DFT results

formula & system & method & remark & adsorption energy, negative when adsorption is favourable [eV] \\
\hline
MeOH adsorbed on bare β-Ga2O3(010) & coverage 0.73 per nm², intact & HSE06-D3//r2SCAN+rVV10 & the surface is metastable, as it has a lower form & -1.82 \\